{"formula": "regular Al-O bond near the interface of orthorhombic Hf0.5Zr0.5O2(100) on amorphous Al2O3", "case": "1.1 Å into the amorphous Al2O3 from interface 1, total charge 0, reaction: Al-O + H2 → Al-H + H-O", "xc": "RPBE", "remark": "one path at one site in one model; an end point may not be fully relaxed; not checked against measurements", "EIS relative to neutral site + H₂(g) [eV]": 2.30, "ETS − E(site⁰) − E(H₂, gas) [eV]": 2.88, "relative energy of the final state (zero: separated neutral site and H₂ gas molecule) [eV]": 2.69}